{"formula": "Ir2CoSc3", "sg": "P-3m1", "case": "193Ir Mössbauer spectrum", "xc": "DFT-r2SCAN", "⟨δ⟩ relative to Ir metal [mm/s]": 1.68}
{"formula": "IrZrY", "sg": "P-62m", "case": "193Ir Mössbauer spectrum", "xc": "DFT-r2SCAN", "⟨δ⟩ relative to Ir metal [mm/s]": 2.25}
{"formula": "Ir2Zr3Sc", "sg": "Pmc2_1", "case": "193Ir Mössbauer spectrum", "xc": "DFT-r2SCAN", "⟨δ⟩ relative to Ir metal [mm/s]": 2.49}
{"formula": "Ga4Ir3Ca", "sg": "P4/mmm", "case": "193Ir Mössbauer spectrum", "xc": "DFT-r2SCAN", "⟨δ⟩ relative to Ir metal [mm/s]": 1.29}
{"formula": "Ir3RhY2Ge4", "sg": "P-4m2", "case": "193Ir Mössbauer spectrum", "xc": "DFT-r2SCAN", "⟨δ⟩ relative to Ir metal [mm/s]": 0.45}
{"formula": "AlIr4Ta3", "sg": "P4/mmm", "case": "193Ir Mössbauer spectrum", "xc": "DFT-r2SCAN", "⟨δ⟩ relative to Ir metal [mm/s]": 0.66}
{"formula": "Ra4GdIr3O12", "sg": "R-3m", "case": "193Ir Mössbauer spectrum", "xc": "DFT-r2SCAN", "⟨δ⟩ relative to Ir metal [mm/s]": -0.60}
{"formula": "Ir3VTi4", "sg": "Pmmm", "case": "193Ir Mössbauer spectrum", "xc": "DFT-r2SCAN", "⟨δ⟩ relative to Ir metal [mm/s]": 1.47}